DFT results

At the HSE06 level, LiNbO3-type FeInO₃ shows a mean altermagnetic splitting in HSE06 of 0.041 eV.

At the r2SCAN+rVV10 level, La₂PdAg₂Bi₄ [P2₁/m] shows a density of 9.97 g/cm³, an energy above competing phases of 52 meV/atom, a cohesive energy of 3.90 eV/atom and a states at Fermi level of 0.16 per eV per atom.

At the r2SCAN+U+rVV10 level, BiNi3O6 [P212121] (remark: the magnetic order is undecided) shows a largest atomic moment of 1.66 μB, a magnetisation of 0.04 T, a size of the spin polarisation at Fermi level of 32 % and a lead of parallel spins over the best other order of -5 meV per magnetic atom.

According to r2SCAN+U, Co₃(AsO₄)₂ [P-1] has a density of 4.76 g/cm³ and an energy above competing phases of 23 meV/atom. Experiment gives Co3(AsO4)2 (P21/c) a density of 5.2 g/cm³ (single crystal, X-ray density, X-ray diffraction).